Calculated properties

We ran r2SCAN+rVV10 on the band of the antisymmetric B-H stretch of BH2 bonded to Si (one mode per cell) at the reacting site after the step BH3(g) → BH2* + H* (at two bonded surface atoms (bare Si and bare Si)) on otherwise H-saturated Si(110) surface (slab model with a cell area of 1.3 nm²) (remark: the product may have lower forms) and found that its harmonic frequency is 2663 cm-1, its anharmonicity-corrected wavenumber (Morse model) is 2564 cm-1 and its ω_harm (D in place of H) is 1989 cm-1.
When N(Si) in β-Si₃N₄ (charge +2, Cs symmetry, local vibrational mode: the 3rd highest of 4, mostly of atoms other than the defect's N, in a phonon gap) is calculated with PBEsol at r2SCAN's lattice (remark: its lab check passed, but had no case like this), the harmonic vibrational frequency is 836 cm-1.
We ran r2SCAN meta-GGA on Bᵢ in 4H-SiC (space group P6₃mc) (4H polytype, charge +1, C3v symmetry, local vibrational mode: the 2nd highest of 2, mostly of atoms other than the defect's B, in a phonon gap) (remark: its lab check passed, but had no case like this) and found that its harmonic vibrational frequency is 661 cm-1.
We ran DFT (PBEsol) on the band of the bend of OH bonded to two In (3 modes per cell) on hydroxylated bixbyite In2O3(111), with 3.4 bridging OH per nm² (1.8 nm² cell) (remark: such values missed their lab check in r2SCAN+rVV10) and found that its harmonic freq. (intensity-weighted avg.) is 748 cm-1.
When F(O) in zircon-type HfSiO₄ (charge +1, Cs symmetry, local vibrational mode: the only one, mainly a stretch of Si-F, in a phonon gap) is calculated with RPBE at r2SCAN's lattice (remark: its lab check passed, but had no case like this; may lie within the host's longitudinal optical band), the harmonic vibrational frequency is 691 cm-1.
When the band of the umbrella of SiH3 bonded to O (one mode per cell) at the reacting site after the step O-H* + SiH3(NiPr2) → O-SiH3* + HNiPr2 on OH-terminated amorphous SiO₂ (4.1 OH nm⁻²) (slab model with a cell area of 1.5 nm²) is calculated with DFT (PBEsol) (remark: such values missed their lab check in r2SCAN+rVV10; one small patch, and a learned potential made the glass; the product may have lower forms), the harmonic frequency is 930 cm-1.
When the band of the O-H stretch of weakly hydrogen-bonded OH bonded to two Al (2 modes per cell) at the reacting site after the step O-H* + O-MoF5* → (O)2MoF4* + HF (earlier: MoF6 binds at O-H and loses F as HF) on OH-terminated α-Al₂O₃(0001) with 15.3 bridging OH nm⁻² (slab model with a cell area of 1.4 nm²) is calculated with DFT (PBEsol) (remark: such values missed their lab check in r2SCAN+rVV10; the product may have lower forms), the harmonic freq. (intensity-weighted avg.) is 3680 cm-1.
When gaseous AlH2 (name: aluminium dihydride) is calculated with ωB97X-D3(BJ), the harmonic frequency ω_1 (of 3 modes, lowest first) is 781 cm-1, the harmonic frequency ω_2 (of 3 modes, lowest first) is 1852 cm-1 and the harmonic frequency ω_3 (of 3 modes, lowest first) is 1884 cm-1.
We ran HSE06 at r2SCAN's lattice on an Al(Ga)-Hᵢ pair in Ga1 In1 O4 Zn1 (space group P2/m) (Ga and Zn ordered in rows, charge +1, C1 but nearly Cs symmetry, local vibrational mode: the highest of 4, mainly a stretch of O-H) and found that its harmonic vibrational frequency is 3746 cm-1.
We ran DFT (PBEsol) on the band of the antisymmetric Si-C stretch of CH3 bonded to Si (mixed with the rock of CH3 bonded to Si; one mode per cell) at the reacting site after the step O-H* + SiMe3(NMe2) → O-SiMe3* + HNMe2 on hydroxylated m-HfO₂(001) (7.6 μ-OH per nm²) (slab model with a cell area of 1.1 nm²) (remark: such values missed their lab check in r2SCAN+rVV10; the product may have lower forms) and found that its harmonic frequency is 665 cm-1.
When a Sn(Ga)-Hᵢ pair in zincblende GaAs (charge 0, C3v symmetry, local vibrational mode: the 2nd highest of 2, a bend or wag of H across its bond to Sn, 2-fold degenerate) is calculated with r2SCAN meta-GGA, the harmonic vibrational frequency is 730 cm-1, the vibrational wavenumber in the harmonic approximation using a cell with 64 sites and a single k point is 748 cm-1 and the ω_harm (defect H → D) is 519 cm-1.
When gaseous N2H⁺ (singlet, cation of: diazenyl radical) is calculated with ωB97X-D3(BJ), the harmonic frequency ω_1 (of 4 modes, lowest first) is 741 cm-1, the harmonic frequency ω_2 (of 4 modes, lowest first) is 741 cm-1, the harmonic frequency ω_3 (of 4 modes, lowest first) is 2427 cm-1 and the harmonic frequency ω_4 (of 4 modes, lowest first) is 3402 cm-1.
We ran ωB97X-D3(BJ) on gaseous GeOBr (name: bromooxogermanium) and found that its harmonic frequency ω_1 (of 3 modes, lowest first) is 140 cm-1, its harmonic frequency ω_2 (of 3 modes, lowest first) is 291 cm-1 and its harmonic frequency ω_3 (of 3 modes, lowest first) is 865 cm-1.
When gaseous AsOI (name: iodooxoarsenic) is calculated with ωB97X-D3(BJ), the harmonic frequency ω_1 (of 3 modes, lowest first) is 196 cm-1, the harmonic frequency ω_2 (of 3 modes, lowest first) is 277 cm-1 and the harmonic frequency ω_3 (of 3 modes, lowest first) is 1062 cm-1.
When gaseous CuHF (name: fluorohydridocopper) is calculated with ωB97X-D3(BJ), the harmonic frequency ω_1 (of 4 modes, lowest first) is 474 cm-1, the harmonic frequency ω_2 (of 4 modes, lowest first) is 478 cm-1, the harmonic frequency ω_3 (of 4 modes, lowest first) is 634 cm-1 and the harmonic frequency ω_4 (of 4 modes, lowest first) is 2012 cm-1.
When Hᵢ in diamond-cubic Ge (at the measured lattice, charge +1, D3d symmetry, local vibrational mode: the 2nd highest of 2, a bend or wag of H across its bonds to Ge and Ge, 2-fold degenerate) is calculated with r2SCAN meta-GGA (remark: less sure, as it changed much in a smaller cell), the harmonic vibrational frequency is 341 cm-1.
When a Sn(Ga)-Hᵢ pair in beta-Ga₂O₃ (space group C2/m) (charge 0, at a 6-fold site of Ga, Cs symmetry, local vibrational mode: the 2nd highest of 3) is calculated with r2SCAN meta-GGA, the harmonic vibrational frequency is 1530 cm-1 and the ω_harm (defect H → D) is 1100 cm-1.
When a Hᵢ-Hᵢ pair in monoclinic ZrO₂ (space group P2₁/c) (charge 0, C1 symmetry, local vibrational mode: the 2nd highest of 4, a rattling of H2 mixed with its rotation, which is far from harmonic) is calculated with PBEsol at r2SCAN's lattice, the harmonic vibrational frequency is 1184 cm-1.